DFT results

* YPd2Si2 in I4/mmm, Pt substituting for Pd, 5.56% Pt: TASK density of states within about 0.4 eV of the Fermi level 0.416 states/eV per atom
* tetragonal CaZn3Ga in I4mm, (100) surface, 4.2 Å film: PBEsol density of states within about 0.2 eV of the Fermi level 0.683 states/eV per atom